First-principles data

BiNi2Li2O6 (#20) by DFT (r2SCAN) → maximum atom-resolved spin moment 1.620 Bohr magnetons
Pt4Co4Ba3 (#63) by DFT-PBE → maximum atom-resolved spin moment 1.700 Bohr magnetons
Cr4FeMgO8 (#44) by DFT (r2SCAN) → maximum atom-resolved spin moment 3.565 Bohr magnetons
MnCdTe2 (#122) by DFT (LDA) (remark: not the ground state) → maximum atom-resolved spin moment 4.663 Bohr magnetons, relative total energy (Pmn21 phase taken as zero) -10.67 meV/atom